Computed values

compound & space group & system & theory & result \\
\hline
Ta$_{2}$Nd$_{2}$O$_{7}$Cl$_{2}$ & C2/m & at 300 K & DFT-r2SCAN & lattice thermal conductivity 6.4 W/(m K); isotopically pure lattice thermal conductivity 6.5 W/(m K); lattice thermal conductivity in 100 nm grains 4.6 W/(m K); lattice thermal diffusivity 2.8 mm²/s; isochoric heat capacity 2.27 MJ/(m³ K); heat capacity weighted anharmonic linewidth percent of frequency 1.7 \\
Pt$_{2}$NiZnO$_{6}$ & Cmmm & at 300 K & r2SCAN+U & cubic forces at classical thermal displacements percent of harmonic 12; four phonon percent of heat carrying phonons scattering 13; tunnelling percent of conductivity 1 \\
ScCuSrSeS$_{2}$ & Cmcm & - & HSE06 with spin–orbit coupling & undoped Seebeck coefficient with scattering by density of states (900 K) -247 μV/K \\
In$_{3}$Ru & P4$_{2}$/mnm & - & DFT-r2SCAN & mean linear thermal expansion (1000 K) 8.5 ppm/K; mean linear thermal expansion (1300 K) 8.5 ppm/K \\